Calculated properties

When a Si dangling bond (backed by three Si, a centre of the Pb family) near the interface of SiO2 on strained Si0.75Ge0.25(110), lattice-matched in-plane to Si (0.9 Å into the Si0.75Ge0.25 from interface 1, total charge 0, reaction: Si-H + H2O → Si-OH + H2) is calculated with DFT-HSE06 (remark: one path at one site in one model; not checked against measurements), the forward energy barrier is 1.54 eV, the back-reaction barrier, Eb,rev is 1.85 eV and the energy difference between final and initial states, E_f − Ei is -0.31 eV.

We ran rev-vdW-DF2 on Nb_2/TiO2(110) (rutile, clean surface) (most stable configuration found, no reaction with the surface) (remark: the same calculation in r2SCAN+rVV10 missed its lab check; rests on an intact structure that is metastable against reacting with the surface; the program warned about an electronic state; its magnetic state differs between methods; depends on the slab's thickness) and found that its mean adsorption energy per atom relative to free atoms (positive = exothermic) is 5.65 eV.

We ran RPBE//rev-vdW-DF2 on the dissociation of adsorbed RhH(CO)4 into adsorbed Rh(CO)4 and H on O-precovered Rh(111) (7.9 O atoms per nm²) (slab area 1.01 × 10⁻¹⁴ cm² per cell) (remark: a ligand is bound by another atom than usual; the layer rearranges into a higher form than its reference, and a lower one may exist; an adsorbed state may be short-lived; it may split as it lands; the search may have missed a lower arrangement of the layer; the saddle is mainly another motion than the bond's breaking; the reactant is unbound in this method, so this means little) and found that its transition-state energy relative to the adsorbed reactant is 0.17 eV.

When an O atom (neighbours Ga at 1.86 Å (which has 4 O), Zn at 2.10 Å (5 O), In at 2.13 Å (6 O), In at 2.44 Å (5 O)) in amorphous multicomponent oxide with In, Ga and Zn cations in a mole ratio of 3:2:1 (pristine structure from quench run 2, 1 eV line broadening, absolute energy scale set by the measured peak of ZnO) is calculated with LAK with a full core hole on r2SCAN geometries (remark: such values missed their lab check; a learned potential made the glass), the O K-edge XANES onset energy at σ = 0.25 Mb is 532.06 eV, the centre of gravity of the oxygen K-edge X-ray absorption spectrum over 528–548 eV is 538.28 eV, the oxygen K-edge absorption peak energy (1st of 2 peaks) is 533.9 eV and the photon energy of O K-edge absorption peak 2 of 2 is 539.4 eV.

We ran DFT-HSE06 on Sc_{Al}–Va_{Al} in wurtzite AlN (No. 186) (charge -1, spin 1, about Cs symmetry, nucleus: N with 2 Al at 1.79 Å and 1 Sc at 1.96 Å, 3.29 Å from the atom with the most spin) and found that its ¹⁴N principal hyperfine coupling constant (smallest in magnitude) is 2.35 MHz, its principal component of A(¹⁴N) with the second-largest magnitude is 2.81 MHz, its ¹⁴N hyperfine A-tensor eigenvalue with the largest absolute value is 11.4 MHz and its core polarisation term of the ¹⁴N isotropic HFCC is -3.08 MHz.

When a Ge_{La} center in rhombohedral LaAlO3 is calculated with G0W0@r2SCAN + r2SCAN relaxation energies (remark: r2SCAN misplaces the host's 4f levels; the host's gap may be too narrow; not converged with the cell's size; not checked against measurements), the (+/−) thermodynamic transition level above the valence band edge is 2.04 eV.

We ran DFT-HSE06 on a Re_{Hf} center in HfZrO4 (No. 2) (alloy with ordered site occupancies) and found that its ZPL (h⁺ capture at q = 0) is 2.97 eV, its relaxation energy for hole capture in charge state 0 is 1.40 eV, its avg. phonon energy (h⁺ capture at q = 0) is 57 meV, its Huang–Rhys factor S (lower bound, hole capture, q = 0) is 24.6, its classical barrier ΔEb for non-radiative hole capture in the 0 charge state is 0.44 eV and its emission peak energy for radiative hole capture in charge state 0 is 1.57 eV.

We ran ωB97X-D3(BJ) on the saddle point for the gas-phase IrH(PF3)4 + HCl → IrCl(PF3)4 + H2 protonolysis reaction (singlet pathway) and found that its forming H-H bond distance is 1.02 angstrom and its Mayer bond index of the incipient H–H bond is 0.38.

When the band of the bend of OH bonded to two Hf (the highest in wavenumber of 6 such; one mode per cell) at the reacting site before the step O-H* + O-HfCl3* → (O)2HfCl2* + HCl (earlier: HfCl4 binds at O-H and loses Cl as HCl) on amorphous HfO2 with 6.7 OH per nm² (1.2 nm² cell) is calculated with r2SCAN+rVV10 (remark: such values missed their lab check in r2SCAN+rVV10; one small patch, and a learned potential made the glass), the ν̃_harm is 1320 cm^-1 and the ω_harm (D in place of H) is 955 cm^-1.

When a Zn atom (bonded to 4 O; 3.26 Å from the defect) at interstitial H (charge -1; as H on metal; nearest metals Zn at 1.7 Å, Ga at 1.9 Å, Zn at 2.1 Å, Ga at 2.4 Å and Zn at 2.9 Å) in amorphous multicomponent oxide with In, Ga and Zn cations in a mole ratio of 1:3:6 is calculated with DFT-r2SCAN (remark: such values missed their lab check; a learned potential made the glass; usually not the lowest form at this charge; the sign means little, as η is near 1), the zinc-67 quadrupolar coupling C_Q is 7.2 MHz and the ηQ is 0.91.

When C_{O}–Ta_{Zr} in monoclinic ZrO2 (No. 14) (charge 0, spin 1/2, on the O site with 4 Zr at a mean 2.21 Å, about C1 symmetry, nucleus: Zr with 6 O at 2.04 to 2.31 Å and 1 C at 2.25 Å, 2.25 Å from the atom with the most spin) is calculated with r2SCAN on HSE06 geometries (remark: hardly checked against measurements for such a metal; this charge is never the stable one; the isotropic part is numerically unsure by about 3 MHz; the isotropic part lacks core polarization; in a test radical the isotropic part was over 25% off the all-electron value), the ⁹¹Zr Fermi contact term A_iso is -23.5 MHz.

We ran r2SCAN on r2SCAN+rVV10 geometries on the adsorbed product of the step O-SnMe3* + H2O → O-SnMe2(OH)* + CH4 (earlier: SnMe4 binds at O-H and loses Me as CH4) on hydroxylated wurtzite ZnO(0001), with 5.6 bridging OH per nm² (coverage 0.92 per nm²) (remark: the slab has an unscreened polarization field; the product may have lower forms) and found that its adsorption-induced vacuum level shift ΔE_vac (relative to the surface without adsorbate) is 0.46 eV.